Simulation summary

When aqueous [Mo(OH)3(H2O)3] (octahedral, quartet) is calculated with B3LYP-D4/C-PCM with no outer waters, the highest ν_harm is 3815 cm-1.
When [TeCl₆]2- (solvent: water) (octahedral, S = 0) is calculated with B3LYP-D4/C-PCM with no outer waters, the highest ν_harm is 261 cm-1.
We ran B3LYP-D4/C-PCM with no outer waters on [RuF₅(H₂O)]2- (solvent: water) (octahedral, S = 1/2) and found that its highest ν_harm is 3794 cm-1.
When the [Fe(CH₃N₅)(OH)(H₂O)₄]²⁺ complex in water (octahedral, sextet, ligand bound by 1 ring N, protonated at ring N; ligand, in any protonation state: 5-aminotetrazolate) is calculated with B3LYP-D4/C-PCM with no outer waters, the highest ν_harm is 3812 cm-1.
When aqueous [Zn(C4H4O6)(H2O)5] (octahedral, singlet, ligand bound by 1 carboxyl O, protonated at alcohol O ×2; ligand, in any protonation state: L-tartrate) is calculated with B3LYP-D4/C-PCM with no outer waters, the highest ν_harm is 3828 cm-1.
We ran B3LYP-D4/C-PCM with no outer waters on the aqueous [Ti(C₅H₈NO₂)(OH)₃(H₂O)] complex (distorted octahedral, singlet, ligand bound by 1 amine N and 1 carboxyl O; ligand, in any protonation state: L-prolinate) and found that its highest ν_harm is 3832 cm-1.
We ran B3LYP-D4/C-PCM with no outer waters on BaF(H₂O)₇⁺ (aq) (distorted dodecahedral, singlet) and found that its highest ν_harm is 3848 cm-1.
We ran B3LYP-D4/C-PCM with no outer waters on Zn(CH₃S)(H₂O)₄⁺ (aq) (distorted trigonal bipyramidal, singlet, ligand bound by 1 thiol S; ligand, in any protonation state: methanethiolate) and found that its highest ν_harm is 3829 cm-1.